Task: estimate the r2SCAN+U result for Rb2CuNiF6 in C2.
Answer: energy of the lowest non-ferromagnetic order relative to the ferromagnetic state -51 meV per magnetic atom

Task: estimate the r2SCAN+U result for NiCuF5 in C2, #5.
Answer: energy of the lowest non-ferromagnetic order relative to the ferromagnetic state -99 meV per magnetic atom

Q: What does r2SCAN+U give for Ba2TiReO6 in R-3m?
A: The energy of the lowest non-ferromagnetic order relative to the ferromagnetic state is -382 meV per magnetic atom.

Q: What does r2SCAN+U give for Ba3FeOsO7 in I4mm?
A: The energy of the lowest non-ferromagnetic order relative to the ferromagnetic state is -159 meV per magnetic atom.

Q: What does r2SCAN+rVV10 give for FeMnCsSe3 in Ama2, #40?
A: The energy of the lowest non-ferromagnetic order relative to the ferromagnetic state is -360 meV per magnetic atom.

Q: What does r2SCAN+U give for Fe3Ca5O8 in F222, #22 (remark: the magnetic order is undecided)?
A: The energy of the lowest non-ferromagnetic order relative to the ferromagnetic state is -6.9 meV per magnetic atom.

Task: estimate the r²SCAN result for VAlLiO3 in C2, #5.
Answer: energy of the lowest non-ferromagnetic order relative to the ferromagnetic state -335 meV per magnetic atom

Task: estimate the r²SCAN result for Mn3Ca2Sr2O9 in Imm2, #44.
Answer: energy of the lowest non-ferromagnetic order relative to the ferromagnetic state -151.1 meV per magnetic atom